{"formula": "Ga3Ir4MgSr2", "sg": "P-4m2", "xc": "r2SCAN", "Mg quadrupolar coupling constant CQ (absolute value) [MHz]": 1.16, "highest zero-field quadrupole resonance frequency of the Mg nuclei [MHz]": 0.349}